Calculated properties

With PBEsol, we obtain for ruthenium at a substitutional site in face-centered cubic Co a m_loc (solute) of 0.6 μ_B and a change in total magnetic moment due to the defect of -1.0 μ_B.